Computed values

With r2SCAN, we obtain for Na2Cu2TeO6 [C2/m] a computed least direct gap of 1.70 eV. Calculations on V2RhB2 [Cmmm] with r2SCAN yield a magnetic moment of 0.00 μB/atom. With PBE, we obtain for Hf2GeN2S2 [R-3m] a volume of 15.9 Å³/atom. With PBEsol+U+V, we obtain for CoMnIn2O6 [P21/c] (element: Mn) a mean U by linear response of 7.57 eV, a mean V to the ligands by linear response of 1.05 eV and a d share of the valence-band top by PBEsol+U+V of 11 %.